a-InGaZnO4 obtained at a quenching rate of 270 K ps⁻¹, Ga atom (neighbours O at 1.83, 1.86 and 1.86 Å; H at 1.63 Å; nearest metal Zn at 2.90 Å; 1.63 Å from the defect) at an O vacancy holding one H (charge +1; as H on metal; the missing O was bonded to 2 In, 1 Ga and 1 Zn; nearest metals Ga at 1.8 Å, In at 2.2 Å, In at 2.3 Å, Zn at 2.4 Å and In at 3.6 Å)
functional: LAK ΔSCF on r2SCAN geometries
remark: not checked against measurements; a learned potential made the glass; without the cell's charged background, about 0.2 eV higher per unit of positive charge
core-level Ga 2p binding-energy shift (relative to its element's mean in the defect-free film): 0.15 eV

β-Ga2O3 (space group C2/m), Al on Ga's site next to interstitial Ga, charge +1, on the Ga site with 4 O at 1.84 to 1.87 Å, atom: Ga with 4 O at 1.95 to 2.05 Å, 1 Ga at 2.26 Å and 1 Al at 2.60 Å, part of the defect
functional: PBEsol ΔSCF on r2SCAN geometries
remark: such values missed their lab check, which had only other elements
core-level Ga 2p binding-energy shift (relative to the mean over Ga's sites in the perfect crystal): -0.21 eV